PBEsol run on orthorhombic HfIrCu in Cmcm, +0.8% biaxial strain in the (010) plane (remark: without LO-TO splitting) finished: ω_max(Γ) = 231 1/cm
PET-OMat-S (machine-learned potential) run on trigonal Ti5VC6 in P-3m1 (remark: without LO-TO splitting) finished: ω_max(Γ) = 704 1/cm
PBEsol run on rhombohedral Li5Cl4F in R-3m (remark: without LO-TO splitting) finished: ω_max(Γ) = 446 1/cm
SevenNet-l3i5 (machine-learned potential) run on HfMoSi2C4 in P3m1, -2% biaxial strain in the (0001) plane (remark: without LO-TO splitting) finished: ω_max(Γ) = 797 1/cm
PBEsol run on SrBeAsH in P3m1 (remark: without LO-TO splitting) finished: ω_max(Γ) = 1435 1/cm
PBEsol run on orthorhombic TaTiSi2 in Pmn21 (remark: without LO-TO splitting) finished: ω_max(Γ) = 464 1/cm
PET-OMAD-S (machine-learned potential) run on monoclinic In6AsP2Sb3 in C2/m (remark: without LO-TO splitting) finished: ω_max(Γ) = 220 1/cm
PBEsol run on orthorhombic Pb4GeSn3 in Cmm2 (remark: without LO-TO splitting) finished: ω_max(Γ) = 188 1/cm